O3 on the TMM-covered Ru(0001) surface (2.9 TMM nm⁻²), 1.02 nm² cell, tmm: trimethylenemethane by rev-vdW-DF2 (remark: the program warned about an electronic state; includes a transfer of charge that depends on the cell, and is probably overstated; an adsorbed state may be short-lived; only a state on top of the layer, and a chemisorbed one may have been missed; it may split as it lands) → maximum O-O bond length within the adsorbate 1.33 Å